An ordered monolayer of the carboxylic acid C12H22O2 (R-COOH → RCOO* + H*, R = undec-10-enyl, H* on a surface anion) on bare rutile TiO2(110) (2.61 molecules per nm², 1 per cell) was studied in BEEF-vdW on rev-vdW-DF2 geometries (remark: this kind of calculation missed its lab check; sensitive to the slab's thickness; such changes were mostly too negative), where its Φ_coated − Φ_uncoated (step in E_vac at zero band bending) equals -1.32 eV. Interstitial Ag in trigonal Te in P3121 was studied in HSE, where its nearest-neighbour distance d_NN of Ag (neighbour: Te), charge +1 equals 2.81 angstrom.